Crystal	Case	Theory	Remark	Initial-state Zn 1s core-level binding energy shift relative to the Zn average in the defect-free film [eV]	Defect-induced initial-state shift in the Zn 1s binding energy of the same atom [eV]
amorphous Ga-Zn mixed oxide with a molar Ga-to-Zn ratio of 1:5	Zn atom (bonded to 4 O; 2.57 Å from the defect) at interstitial H (charge +1; as a hydroxyl; nearest metals Zn at 2.3 Å, Zn at 2.5 Å, Zn at 2.5 Å, Zn at 2.6 Å and Zn at 2.7 Å)	r2SCAN meta-GGA	not checked against measurements; a learned potential made the glass; without the cell's charged background, about 0.2 eV higher per unit of positive charge; with the core hole its sign may differ	0.01	0.29